Computed values

We ran PBEsol on Pd6Ag7Hg in C2, no. 5 (remark: doubtful: the cell and its end members may not have kept one structure) and found that its energy of mixing from Pd3Ag4 and Pd3Hg4 in the Immm structure is -6.330 meV/atom.